Computed values

- Rb2Ni3Se4 (space group No. 70): DFT-HSE06 calculated least direct gap 2.08 eV, calculated band gap with spin-orbit coupling 1.80 eV